First-principles data

linear response in r²SCAN predicts that SrMg₂Zn₃ (P6/mmm, #191) (spin-orbit: if heavy) has an EPC constant λ of 0.63. linear response in r²SCAN predicts that Mg₂Zr₄O (C2/m, #12) has an EPC constant λ of 0.56. linear response in r²SCAN predicts that Rh2Ag (P-3m1) has an EPC constant λ of 0.33. linear response in r²SCAN gives Ag₄Ga (I4/m, #87) an EPC constant λ of 0.42. linear response in r²SCAN predicts that LaPd₃S₄ (Pm3̄n, #223) has an EPC constant λ of 0.44. linear response in r²SCAN predicts that Sc₄CS₂ (Cmmm, #65) has an EPC constant λ of 0.26. linear response in PBEsol predicts that Zr₆ZnBi₂ (P6̄2m, #189) has an EPC constant λ of 0.20. linear response in r²SCAN gives Sc2RuIn (P4/mmm) an EPC constant λ of 0.21. linear response in r²SCAN gives Y₂Zr₂N₃ (C2/m, #12) an EPC constant λ of 0.39. linear response in r²SCAN predicts that Nb2Se (P4/nmm) has an EPC constant λ of 0.91. linear response in r²SCAN predicts that Li₄SrAl (P6/mmm, #191) has an EPC constant λ of 0.42. linear response in r²SCAN predicts that trinickel diarsenide (Ni₃As₂) (Ibam, #72) has an EPC constant λ of 0.38. linear response in r²SCAN predicts that MgPt₇ (Fm3̄m, #225) has an EPC constant λ of 0.47. linear response in r²SCAN predicts that Sc₆Bi₅Te (P6̄2m, #189) has an EPC constant λ of 0.14. linear response in r²SCAN gives NdCoGa₅ (P4/mmm, #123) an EPC constant λ of 0.33. linear response in r²SCAN gives Y₈P₃S₄ (C2/m, #12) an EPC constant λ of 0.29. linear response in r²SCAN gives Sc₂AlSi₂ (P4/mbm, #127) an EPC constant λ of 0.27. linear response in r²SCAN predicts that Cu₃AsS₄ (P4̄3m, #215) has an EPC constant λ of 0.25. linear response in r²SCAN predicts that D022 HfGa₃ has an EPC constant λ of 0.29. linear response in r²SCAN predicts that O-phase Ti₂NbAl has an EPC constant λ of 0.47. linear response in r²SCAN predicts that BaTh₃As₄ (P6₃/mmc, #194) has an EPC constant λ of 0.28. linear response in PBEsol gives Mo₂Si (I4/mcm, #140) an EPC constant λ of 0.65. linear response in r²SCAN predicts that PaCu₂In (Fm3̄m, #225) has an EPC constant λ of 0.23. linear response in r²SCAN predicts that Ti₆C₃O₂ (C2/m, #12) has an EPC constant λ of 0.27. linear response in r²SCAN gives HfZrO (Pmn21) an EPC constant λ of 0.26. linear response in r²SCAN predicts that LaNbSi₃ (I4mm, #107) has an EPC constant λ of 1.29. linear response in r²SCAN predicts that La3MgN (Pm-3m) has an EPC constant λ of 0.61. linear response in r²SCAN gives ZrTaC₂ (R3̄m, #166) an EPC constant λ of 0.58. linear response in r²SCAN gives ScCuSi (P-62m) an EPC constant λ of 0.12. linear response in r²SCAN predicts that Nb4ZnSi (P4/mcc) has an EPC constant λ of 0.55. linear response in r²SCAN gives Ti₄WC₅ (C2/m, #12) an EPC constant λ of 0.49. linear response in PBEsol gives NbSiAs (P4/nmm, #129) an EPC constant λ of 0.18.